DFT results

GGA-PBEsol gives a neutral V_Ga center (site 1 of 2) in ScGa3Al2N6 [P-4m2] (48-atom supercell, referenced to the pure elements) (remark: doubtful: the cell, or its vacuum, may be too small for this result) an E_form of 6.5 eV.

MACE-MPA-0 (machine-learned potential) gives a neutral N vacancy (site 2 of 3) in ZrNb2N3 [P-6m2] (48-atom cell, from the pure elements) an E_form of 1.9 eV.